Calculated properties

formula	space group	system	theory	remark	result
D022 niobium trialuminide	-	Zr dopant on an Al site (site 1 of 2), 1 out of 27	HSE	-	density of states N(E) averaged over approximately E$_F$ ± 0.4 eV 0.135 states/eV per atom
MgAgSn	I4/mmm	(110) surface, 9.0 Å film	r²SCAN	-	surface formation energy 0.60 J m⁻²
ZnSnSe$_2$	Pmmn, #59	neutral interstitial O atom, vs. pure elements, 32 atoms/cell	vdW-DF-C09	doubtful: it includes the strain energy of another functional's geometry	E$_f$ -1.24 eV
MnBiSe$_3$	P2$_1$/m, #11	(010)-oriented surface, 7.3 Å thick layer	GGA-PBEsol	-	work function 4.65 eV
NbIr2	I41/amd	(001) surface, 12.0 Å film	PET-OMat-S (machine-learned potential)	-	surface formation energy 2.81 J m⁻²
Hf2Co4Ga3	C2/m	(110) surface, 11.1 Å film	PET-OMat-S (machine-learned potential)	-	surface formation energy 1.80 J m⁻²
Fe$_4$MnV$_5$	P4/mmm, #123	(110)-oriented surface, 6.0 Å thick layer	r²SCAN	doubtful	total magnetic moment per atom 0.18 μB/atom
FeTl$_2$LiF$_6$	Fm$\bar{3}$m, #225	neutral F vacancy, 40-atom host supercell	r²SCAN	doubtful: the run may have ended in a false, metastable or unconverged electronic or spin state	average nearest-neighbor outward relaxation at the defect site 0.200 Å; largest displacement of a host atom 0.205 Å